Formula & Symmetry & Case & Theory & Remark & Result \\
\hline
hexagonal niobium nitride & P6̄m2, hexagonal & oxygen trapped by the nitrogen vacancy, 6 Nb and 2 N around the O atom, energy to form the vacancy counted, O₂ gas as the O source, removed N placed in a pure N reservoir & r²SCAN+rVV10 on rescaled r²SCAN geometries & not checked against measurements & solution energy E_sol excluding zero-point energy -1.36 eV; E_sol incl. r2SCAN ZPE -1.32 eV \\
amorphous In-Ga oxide (In:Ga = 2:1) & - & O atom (bonded to 3 In; 3.81 Å from the defect) at two interstitial H from a split H2 (charge 0; as one H on metal and a hydroxyl; the metals nearest to either H are In at 1.8 Å, Ga at 2.6 Å, In at 2.7 Å, In at 2.7 Å and In at 2.8 Å) & HSE06 on r²SCAN geometries & such values missed their lab check; a learned potential made the glass & ¹⁷O NMR quadrupolar coupling parameter C_Q 5.44 MHz \\
polar orthorhombic HfO₂ (space group 29) with cation-site Ca at 6.25% and compensating O vacancies on 3.12% of the O sublattice & - & (001)-oriented film at 0% epitaxial strain, biaxial, one Hf₃₀Ca₂O₆₂ special quasirandom structure, uniform switching through the Pbcm phase, oxygen ions passing through the cation planes & HSE06 on r²SCAN+rVV10 geometries & not checked against measurements & ferroelectric switching barrier 179.9 meV per formula unit \\
diamond cubic silicon & Fd3̄m, cubic & platinum-tellurium pair (PtSi–TeSi), charge +1, spin 1/2, about Cs symmetry, nucleus: Si with 1 Pt at 2.32 Å and 3 Si at 2.33 to 2.41 Å, 2.32 Å from the atom with the most spin, mean of 2 alike & DD-PBE0 on HSE06 geometries & the isotropic part lacks core polarization & Si-29 contact hyperfine constant -18.8 MHz; ²⁹Si anisotropic hyperfine parameter b (with A∥ = a + 2b) -5.63 MHz \\
Al₃V with an amorphous structure & - & melt-quench structure, FM start, frozen ions, spin-up and spin-down conductivities added & r²SCAN + Kubo-Greenwood on PBEsol geometries & the same calculation in PBEsol missed its lab check on glasses; spin mixing could raise it; some moments ended antiparallel, which may not be the lowest order; this functional tends to overestimate metals' moments; a learned potential made the glass & residual (temperature-independent) part of the resistivity 182 μΩ·cm \\
Ti(CH₃)Cl₃ adsorbate on the aluminum-terminated (110) face of Al₃Ti already covered by 17.1 additional aluminum atoms per square nanometer & - & A = 1.4 nm² & optB88-vdW//rev-vdW-DF2 & the same calculation in rev-vdW-DF2 missed its lab check on clean surfaces & surface binding energy of the adsorbate, Eb (negative if bound) -0.59 eV \\
amorphous In-Zn oxide (In:Zn = 2:1) & - & O atom (bonded to 2 In and 2 Zn; 2.84 Å from the defect) at interstitial H (charge +1; as a hydroxyl; nearest metals Zn at 2.4 Å, In at 2.5 Å, In at 2.6 Å, In at 2.7 Å and Zn at 2.8 Å) & LAK on r²SCAN geometries & such values missed their lab check; a learned potential made the glass & ¹⁷O NMR quadrupolar coupling parameter C_Q -1.45 MHz \\
α-cristobalite SiO₂(101) with single silanols (one OH per surface Si) at 4.9 per nm² & - & reaction O-Ga(NMe2)2* + H → O-Ga(NMe2)(NMeCH2)* + H2 (hydrogen abstraction by a radical; following O-H* + Ga(NMe2)3 → O-Ga(NMe2)2* + HNMe2; the grafted Ga is bonded to one O and one OH of the surface), surface supercell of 1.63 nm² & r²SCAN+rVV10 & - & transition-state Bader charge of the reacting C atom 0.34 e \\